Calculated properties

Within ωB97X-D3(BJ), an intermediate along the gas-phase ligand metathesis VCl4 + Al(N(CH3)2)3 → V(N(CH3)2)Cl3 + Al(N(CH3)2)2Cl (doublet, with both the old and the new bonds, off the path) is found to have a Al-Cl distance (bond that the reaction forms) of 2.20 Å and a Al-Cl Mayer bond order (bond that the reaction forms) of 0.78.

Within ωB97X-D3(BJ), the WO2(C2H5)Cl···Al(C2H5)2Cl product complex formed by gas-phase ligand exchange between WO2Cl2 and Al(C2H5)3 (singlet state) is found to have a Al-Cl distance (bond that the reaction forms) of 2.29 Å and a Al-Cl Mayer bond order (bond that the reaction forms) of 0.63.

Within ωB97X-V, the reactant complex (RC) for the ligand-exchange reaction WH3(O)Cl + AlH3 → WH4(O) + AlH2Cl in the gas phase (singlet state) is found to have a Al-Cl distance (bond that the reaction forms) of 4.24 Å and a Al-Cl Mayer bond order (bond that the reaction forms) of 0.00.